Simulation summary

Within PBE0, Na2Li2MgZnTe4 (space group Cm) is found to have a bulk modulus of 25 GPa.
Within DFT-PBEsol, a Co₃Fe₄(101) slab (space group I4/mmm) (8.3 Å thick) is found to have a near-Fermi-level density of states (DOS, window half-width ≈ 0.2 eV) of 0.769 states/eV per atom, a spin polarisation near the Fermi level of -55.99 % and a highest spin magnetic moment among all atomic sites of 2.975 μ_B.
Within PBEsol+DMFT, VTiTa₃C₅ (space group R3m) is found to have a largest paramagnetic-state d-shell local moment at long times of 0.195 μ_B and a largest instantaneous d-shell magnetic moment of 1.776 μ_B.
Within DFT-r2SCAN, an ordered Sn₀.₅Ge₀.₂₅Si₀.₂₅(010) slab (space group Ama2) (hydrogen-terminated film, 12.1 Å thick) is found to have an ionization potential (IP) of 4.4 eV.
Ca incorporated on the Ta sublattice (Ca(Ta)) in Ta₄N₅ (space group I4/m) (Ca doping level: 25%) was studied in DFT-HSE06, where its near-Fermi-level density of states (DOS, window half-width ≈ 0.4 eV) equals 0.166 states/eV per atom.
Within r2SCAN+rVV10, a neutral Co vacancy defect (Vac(Co)) in MoCoP₂ (space group P6₃/mmc) (32-atom host supercell) is found to have a near-Fermi-level density of states (DOS, window half-width ≈ 0.4 eV) of 0.349 states/eV per atom.
F incorporated on the O sublattice (F(O)) in IrRb₂CsO₄ (space group I4̄m2) (1 out of 16) was studied in DFT-HSE06 (remark: doubtful), where its theoretical largest energy gap near the Fermi level equals 1.225 eV.
A neutral Bi vacancy defect (Vac(Bi)) in BiAgOSe (space group P4/nmm) (32-atom supercell, referenced to the pure elements) was studied in r2SCAN+D3(BJ)+SOC, where its defect formation energy equals 3.0 eV.
a Sn₂AgAuCo(112̄0) slab (space group P3m1) (6.5 Å thick) was studied in DFT-PBEsol (remark: doubtful), where its magnetic moment per atom equals 0.0 μ_B/atom.
A (111) thin film of Al₂Ti₆C (approximately 14 Å thick, indexed in the ordered unit cell, with Ga on the outermost Al sites) was studied in DFT-r2SCAN (remark: doubtful), where its work function Φ equals 4.1 eV.
The (001) surface of CeRuSn (space group C2/m) (14.4 Å film) was studied in DFT-PBEsol, where its specific surface energy equals 1.3 J m⁻².
a Sn₅GeSe₆(010) slab (space group C2/m) (18.7 Å thick) was studied in DFT-HSE06, where its theoretical min. direct gap equals 0.157 eV.
A neutral Pt vacancy (site 2 of 4) in Sc2VPt9 (space group P4/mmm) (24-atom cell) was studied in PBEsol+DMFT, where its largest paramagnetic-state d-shell local moment at long times equals 0.628 μ_B and its largest instantaneous d-shell magnetic moment equals 1.962 μ_B.
Within optB88-vdW, Cr incorporated on the Mo sublattice (Cr(Mo)) (8-fold site) in Mo₃W₂Ta₄ (space group P3̄m1) (1 out of 12) is found to have a near-Fermi-level density of states (DOS, window half-width ≈ 0.4 eV) of 0.619 states/eV per atom.
A 2D slab of GeSbTe₃ was studied in DFT-HSE06 (remark: doubtful), where its work function Φ equals 5.0 eV.
Within DFT-r2SCAN, the (110) surface of Cr5Al (space group P4/mmm) (6.1 Å film) (remark: doubtful) is found to have a mean NN distance of 2.555 Å, a geometric slab thickness excluding atomic radii of 4.446 Å and a shortest interatomic contact of 2.531 Å.